## In0.4375Ga0.5625As/In0.1875Al0.8125As0.75Sb0.25 on In0.875Al0.125As(001)
HSE06 + SOC results
CBO (In0.1875Al0.8125As0.75Sb0.25 relative to In0.4375Ga0.5625As): 0.931 eV
VBO (In0.4375Ga0.5625As relative to In0.1875Al0.8125As0.75Sb0.25): 0.183 eV
calculated bandgap of In0.4375Ga0.5625As: 0.304 eV
calculated bandgap of In0.1875Al0.8125As0.75Sb0.25: 1.42 eV

## junction between GaSb0.9375As0.0625 and Al0.9375Ga0.0625As0.5625Sb0.4375 on a (001) InP substrate
HSE06 + SOC results
CBO (Al0.9375Ga0.0625As0.5625Sb0.4375 relative to GaSb0.9375As0.0625): -0.0489 eV
VBO (GaSb0.9375As0.0625 relative to Al0.9375Ga0.0625As0.5625Sb0.4375): 0.908 eV
calculated bandgap of GaSb0.9375As0.0625: 0.688 eV
calculated bandgap of Al0.9375Ga0.0625As0.5625Sb0.4375: 1.55 eV

## junction between In0.4375Ga0.5625As0.375Sb0.625 and In0.1875Al0.8125As0.9375Sb0.0625 on a (001) In0.625Al0.375As substrate
HSE06 + SOC results
CBO (In0.1875Al0.8125As0.9375Sb0.0625 relative to In0.4375Ga0.5625As0.375Sb0.625): 0.414 eV
VBO (In0.4375Ga0.5625As0.375Sb0.625 relative to In0.1875Al0.8125As0.9375Sb0.0625): 0.850 eV
calculated bandgap of In0.4375Ga0.5625As0.375Sb0.625: 0.328 eV
calculated bandgap of In0.1875Al0.8125As0.9375Sb0.0625: 1.59 eV

## junction between In0.5625Al0.1875Ga0.25As and GaSb0.75As0.25 on a (001) InP substrate
HSE06 + SOC results
CBO (GaSb0.75As0.25 relative to In0.5625Al0.1875Ga0.25As): 0.468 eV
VBO (In0.5625Al0.1875Ga0.25As relative to GaSb0.75As0.25): -0.715 eV
calculated bandgap of In0.5625Al0.1875Ga0.25As: 0.882 eV
calculated bandgap of GaSb0.75As0.25: 0.634 eV

## junction between Cd0.4375Zn0.5625Se and Zn0.3125Mg0.6875S0.3125Se0.6875 on a (001) Zn0.75Cd0.25Se substrate
HSE06 + SOC results
CBO (Zn0.3125Mg0.6875S0.3125Se0.6875 relative to Cd0.4375Zn0.5625Se): 0.728 eV
VBO (Cd0.4375Zn0.5625Se relative to Zn0.3125Mg0.6875S0.3125Se0.6875): 0.722 eV
calculated bandgap of Cd0.4375Zn0.5625Se: 1.79 eV
calculated bandgap of Zn0.3125Mg0.6875S0.3125Se0.6875: 3.24 eV

## junction between Ge0.375Si0.625 and Ge0.5625Si0.4375 on a (001) Ge0.375Si0.625 substrate
HSE06 + SOC results
CBO (Ge0.5625Si0.4375 relative to Ge0.375Si0.625): 0.119 eV
VBO (Ge0.375Si0.625 relative to Ge0.5625Si0.4375): -0.193 eV
calculated bandgap of Ge0.375Si0.625: 0.990 eV
calculated bandgap of Ge0.5625Si0.4375: 0.916 eV

## junction between PbGe0.75Hf0.25O3 and sodium antimonate on a (001) LSAT substrate
a dielectric-dependent hybrid + SOC results
remark: this method failed a lab check: barrier for electrons
CBO (NaSbO3 relative to PbGe0.75Hf0.25O3): -1.19 eV

## junction between β-Ga2O3 and β-Ga1.25Al0.75O3 on a (001) β-Ga2O3 substrate
a dielectric-dependent hybrid + SOC results
CBO (β-Ga1.25Al0.75O3 relative to β-Ga2O3): 0.633 eV
calculated bandgap of β-Ga2O3: 5.04 eV
calculated bandgap of β-Ga1.25Al0.75O3: 5.71 eV

## junction between In0.1875Ga0.8125As0.625Sb0.375 and Al0.625Ga0.375As0.375Sb0.625 on a (001) InP substrate
HSE06 + SOC results
CBO (Al0.625Ga0.375As0.375Sb0.625 relative to In0.1875Ga0.8125As0.625Sb0.375): 0.713 eV
VBO (In0.1875Ga0.8125As0.625Sb0.375 relative to Al0.625Ga0.375As0.375Sb0.625): 0.119 eV
calculated bandgap of In0.1875Ga0.8125As0.625Sb0.375: 0.552 eV
calculated bandgap of Al0.625Ga0.375As0.375Sb0.625: 1.38 eV

## In0.75Ga0.25As/Al0.125Ga0.875As0.1875Sb0.8125 on AlAs0.25Sb0.75(001)
HSE06 + SOC results
CBO (Al0.125Ga0.875As0.1875Sb0.8125 relative to In0.75Ga0.25As): 0.777 eV
VBO (In0.75Ga0.25As relative to Al0.125Ga0.875As0.1875Sb0.8125): -0.423 eV
calculated bandgap of In0.75Ga0.25As: 0.319 eV
calculated bandgap of Al0.125Ga0.875As0.1875Sb0.8125: 0.674 eV

## junction between ZnTe0.5S0.5 and Zn0.9375Mg0.0625S0.3125Se0.6875 on a (001) GaAs substrate
HSE06 + SOC results
CBO (Zn0.9375Mg0.0625S0.3125Se0.6875 relative to ZnTe0.5S0.5): -0.344 eV
VBO (ZnTe0.5S0.5 relative to Zn0.9375Mg0.0625S0.3125Se0.6875): 0.711 eV
calculated bandgap of ZnTe0.5S0.5: 2.15 eV
calculated bandgap of Zn0.9375Mg0.0625S0.3125Se0.6875: 2.52 eV

## In0.125Ga0.875N/In0.25Ga0.75N on GaN(10−10)
HSE06 + SOC results
CBO (In0.25Ga0.75N relative to In0.125Ga0.875N): -0.288 eV
calculated bandgap of In0.125Ga0.875N: 2.77 eV
calculated bandgap of In0.25Ga0.75N: 2.43 eV

## In0.5625Al0.0625Ga0.375As/In0.1875Al0.8125As0.75Sb0.25 on InP(001)
HSE06 + SOC results
CBO (In0.1875Al0.8125As0.75Sb0.25 relative to In0.5625Al0.0625Ga0.375As): 0.870 eV
VBO (In0.5625Al0.0625Ga0.375As relative to In0.1875Al0.8125As0.75Sb0.25): 0.0698 eV
calculated bandgap of In0.5625Al0.0625Ga0.375As: 0.691 eV
calculated bandgap of In0.1875Al0.8125As0.75Sb0.25: 1.63 eV

## Ge/Si0.4375Ge0.5625 on Si0.4375Ge0.5625(001)
HSE06 + SOC results
CBO (Si0.4375Ge0.5625 relative to Ge): -0.186 eV
VBO (Ge relative to Si0.4375Ge0.5625): 0.456 eV
calculated bandgap of Ge: 0.688 eV
calculated bandgap of Si0.4375Ge0.5625: 0.958 eV

## junction between indium arsenide and In0.0625Al0.9375As0.25Sb0.75 on a (001) In0.75Al0.25As substrate
HSE06 + SOC results
CBO (In0.0625Al0.9375As0.25Sb0.75 relative to InAs): 1.21 eV
VBO (InAs relative to In0.0625Al0.9375As0.25Sb0.75): -0.136 eV
calculated bandgap of InAs: 0.316 eV
calculated bandgap of In0.0625Al0.9375As0.25Sb0.75: 1.39 eV

## junction between Hg0.6875Zn0.1875Cd0.125Te and Hg0.375Cd0.625S0.3125Te0.6875 on a (110) CdTe substrate
HSE06 + SOC results
CBO (Hg0.375Cd0.625S0.3125Te0.6875 relative to Hg0.6875Zn0.1875Cd0.125Te): -0.0602 eV
VBO (Hg0.6875Zn0.1875Cd0.125Te relative to Hg0.375Cd0.625S0.3125Te0.6875): 0.275 eV
calculated bandgap of Hg0.6875Zn0.1875Cd0.125Te: 0.132 eV
calculated bandgap of Hg0.375Cd0.625S0.3125Te0.6875: 0.347 eV

## junction between In0.5625Al0.0625Ga0.375As and Ga0.5In0.5As on a (001) InP substrate
HSE06 + SOC results
CBO (Ga0.5In0.5As relative to In0.5625Al0.0625Ga0.375As): -0.0153 eV
VBO (In0.5625Al0.0625Ga0.375As relative to Ga0.5In0.5As): -0.0241 eV
calculated bandgap of In0.5625Al0.0625Ga0.375As: 0.691 eV
calculated bandgap of Ga0.5In0.5As: 0.652 eV

## junction between β-In0.25Al0.75GaO3 and β-Ga0.5Al1.5O3 on a (001) β-Al1.25In0.25Ga0.5O3 substrate
a dielectric-dependent hybrid + SOC results
CBO (β-Ga0.5Al1.5O3 relative to β-In0.25Al0.75GaO3): 0.903 eV
calculated bandgap of β-In0.25Al0.75GaO3: 5.58 eV
calculated bandgap of β-Ga0.5Al1.5O3: 6.75 eV

## junction between Ga0.625In0.375As and AlSb0.1875As0.8125 on a (001) In0.25Ga0.75As substrate
HSE06 + SOC results
CBO (AlSb0.1875As0.8125 relative to Ga0.625In0.375As): 0.547 eV
VBO (Ga0.625In0.375As relative to AlSb0.1875As0.8125): 0.331 eV
calculated bandgap of Ga0.625In0.375As: 0.770 eV
calculated bandgap of AlSb0.1875As0.8125: 1.65 eV

## junction between In0.3125Ga0.6875As0.375Sb0.625 and In0.1875Al0.6875Ga0.125As0.125Sb0.875 on a (001) InAs substrate
HSE06 + SOC results
CBO (In0.1875Al0.6875Ga0.125As0.125Sb0.875 relative to In0.3125Ga0.6875As0.375Sb0.625): 0.866 eV
VBO (In0.3125Ga0.6875As0.375Sb0.625 relative to In0.1875Al0.6875Ga0.125As0.125Sb0.875): 0.168 eV
calculated bandgap of In0.3125Ga0.6875As0.375Sb0.625: 0.308 eV
calculated bandgap of In0.1875Al0.6875Ga0.125As0.125Sb0.875: 1.34 eV

## junction between AlP0.125As0.875 and ZnTe0.75S0.25 on a (110) Zn0.75Cd0.25Se substrate
HSE06 + SOC results
remark: this method failed a lab check: barrier for electrons
CBO (ZnTe0.75S0.25 relative to AlP0.125As0.875): 0.299 eV

## junction between K0.5Na0.5Ta0.5Sb0.5O3 and lead titanate on a (001) KNb0.5Sb0.5O3 substrate
a dielectric-dependent hybrid + SOC results
remark: this method failed a lab check: barrier for electrons
CBO (PbTiO3 relative to K0.5Na0.5Ta0.5Sb0.5O3): -1.23 eV

## junction between Ga0.625In0.375As and Al0.4375In0.5625P on a (001) In0.25Ga0.75As substrate
HSE06 + SOC results
CBO (Al0.4375In0.5625P relative to Ga0.625In0.375As): 0.598 eV
VBO (Ga0.625In0.375As relative to Al0.4375In0.5625P): 0.712 eV
calculated bandgap of Ga0.625In0.375As: 0.770 eV
calculated bandgap of Al0.4375In0.5625P: 2.08 eV

## junction between In0.5Al0.0625Ga0.4375As and Al0.0625Ga0.9375As0.625Sb0.375 on a (001) InP substrate
HSE06 + SOC results
CBO (Al0.0625Ga0.9375As0.625Sb0.375 relative to In0.5Al0.0625Ga0.4375As): 0.353 eV
VBO (In0.5Al0.0625Ga0.4375As relative to Al0.0625Ga0.9375As0.625Sb0.375): -0.372 eV
calculated bandgap of In0.5Al0.0625Ga0.4375As: 0.742 eV
calculated bandgap of Al0.0625Ga0.9375As0.625Sb0.375: 0.722 eV

## junction between Ga0.5625In0.4375P and ZnTe0.3125Se0.6875 on a (110) GaAs substrate
HSE06 + SOC results
remark: this method failed a lab check: barrier for electrons
CBO (ZnTe0.3125Se0.6875 relative to Ga0.5625In0.4375P): 0.112 eV

## In0.3125Ga0.6875As/In0.3125Al0.6875As on In0.25Al0.75As(001)
HSE06 + SOC results
CBO (In0.3125Al0.6875As relative to In0.3125Ga0.6875As): 0.749 eV
VBO (In0.3125Ga0.6875As relative to In0.3125Al0.6875As): 0.346 eV
calculated bandgap of In0.3125Ga0.6875As: 0.801 eV
calculated bandgap of In0.3125Al0.6875As: 1.90 eV

## In0.5625Ga0.4375As/In0.25Al0.75As on In0.375Al0.625As(001)
HSE06 + SOC results
CBO (In0.25Al0.75As relative to In0.5625Ga0.4375As): 0.793 eV
VBO (In0.5625Ga0.4375As relative to In0.25Al0.75As): 0.433 eV
calculated bandgap of In0.5625Ga0.4375As: 0.625 eV
calculated bandgap of In0.25Al0.75As: 1.85 eV

## junction between β-Al0.25In0.25Ga1.5O3 and β-In0.5Al1.5O3 on a (010) β-Al0.5In0.5GaO3 substrate
a dielectric-dependent hybrid + SOC results
CBO (β-In0.5Al1.5O3 relative to β-Al0.25In0.25Ga1.5O3): 0.827 eV
calculated bandgap of β-Al0.25In0.25Ga1.5O3: 4.86 eV
calculated bandgap of β-In0.5Al1.5O3: 5.94 eV

## junction between Ga0.5In0.5Sb and aluminum antimonide on a (001) In0.25Al0.75Sb substrate
HSE06 + SOC results
CBO (AlSb relative to Ga0.5In0.5Sb): 0.644 eV
VBO (Ga0.5In0.5Sb relative to AlSb): 0.456 eV
calculated bandgap of Ga0.5In0.5Sb: 0.271 eV
calculated bandgap of AlSb: 1.37 eV

## junction between indium arsenide and In0.375Al0.625As0.875Sb0.125 on a (001) InAs substrate
HSE06 + SOC results
CBO (In0.375Al0.625As0.875Sb0.125 relative to InAs): 0.748 eV
VBO (InAs relative to In0.375Al0.625As0.875Sb0.125): -0.0149 eV
calculated bandgap of InAs: 0.300 eV
calculated bandgap of In0.375Al0.625As0.875Sb0.125: 1.03 eV

## GaSb/AlSb on GaSb(001)
HSE06 + SOC results
CBO (AlSb relative to GaSb): 0.417 eV
VBO (GaSb relative to AlSb): 0.450 eV
calculated bandgap of GaSb: 0.589 eV
calculated bandgap of AlSb: 1.46 eV
measured: the interface of GaSb with AlSb: conduction band offset = 0.487 eV (AlSb's edge is the higher, 300 K), valence band offset = 0.39 eV (in size, (100) face, AlSb on GaSb(100), photoemission)

## junction between gallium antimonide and indium arsenide on a (001) GaSb substrate
HSE06 + SOC results
CBO (InAs relative to GaSb): -0.881 eV
VBO (GaSb relative to InAs): 0.555 eV
calculated bandgap of GaSb: 0.589 eV
calculated bandgap of InAs: 0.263 eV
measured: the interface of GaSb with InAs: conduction band offset = 0.92 eV (in size), valence band offset = 0.51 eV (in size, (100) face, InAs grown on GaSb at about 500 C, optical)